Computed values

Compound, Symmetry, Method, Lowest zone-centre optic mode frequency (negative when imaginary) [cm^-1]
PdRh2Pt, I-4m2, SevenNet-l3i5 (machine-learned potential), 94.24